Calculations on a surface Ir atom (bonded to 9 Ir, and to C and Mo of the adsorbate; 0.2 Å above the adsorbate-free surface's top heavy atom) beside reacted Mo(CO)6 (split into C4MoO4 (on Ir) and 2 × CO (on Ir)) on Ir(111) (clean surface) (surface coverage 0.98 nm⁻²) with r2SCAN on r2SCAN+rVV10 geometries (remark: other products may be lower) yield a Q_Bader of Ir (ground state) of -0.06 e and a final-state Bader charge of Ir, including the core-hole charge of -0.20 e.